Computed values

Formula  Case  Method  Principal ¹⁴N hyperfine value (smallest in size) [MHz]  Principal ¹⁴N hyperfine value (middle in size) [MHz]  Principal ¹⁴N hyperfine value (largest in size) [MHz]  Core-polarization part of the isotropic ¹⁴N hyperfine coupling [MHz]
β-silicon nitride  Ti-C pair (Ti_Si–C_Si), charge -3, spin 1/2, about C1 symmetry, nucleus: N with 2 Si at 1.67 Å and 1 Ti at 2.04 Å, 2.04 Å from the atom with the most spin  HSE06 hybrid DFT  -3.68  -4.19  -5.52  0.36
h-boron nitride  B-site Be, at the measured lattice, charge 0, spin 1/2, about C2v symmetry, nucleus: N with 3 B at 1.44 to 1.45 Å, 4.24 Å from the atom with the most spin  HSE06 hybrid DFT  -0.33  -0.52  6.54  -2.38
sinoite (disilicon dinitride oxide)  N-B pair (N_O–B_Si), charge 0, spin 1, about C1 symmetry, nucleus: N with 1 B at 1.56 Å and 2 Si at 1.72 Å, 2.47 Å from the atom with the most spin  HSE06 hybrid DFT  3.76  3.93  11.1  -2.28
wurtzite aluminum nitride  Hf-C pair (Hf_Al–C_N), charge +1, spin 1/2, about C3v symmetry, nucleus: N with 4 Al at 1.89 to 1.90 Å, 2.94 Å from the atom with the most spin, mean of 3 alike  HSE06 hybrid DFT  2.07  2.13  11.2  -2.87